Computed values

SrHfO3 (strontium hafnate) (P4mm); DFT-PBEsol (remark: doubtful); harmonic average of the effective mass of holes over crystal directions 1.325 m_e
ordered Mg0.2Zn0.8O (R3m), biaxially strained by -1.5% in the (0001) plane; DFT-PBE; a 3.218 angstrom; c-axis length 40.37 angstrom; theoretical density 5.033 g/cc; average nearest-neighbor distance ⟨dNN⟩ 1.985 angstrom; minimum first-shell coordination distance d_min of O 1.968 angstrom; longest O bond length in the first coordination shell 1.995 angstrom
Mg4GaSb (R-3m); DFT-PBEsol; E_form -0.22 eV/atom
CuAu-ordered AlGaAs2 (P-4m2); DFT (LDA); cell volume per atom 22.3 Å³/atom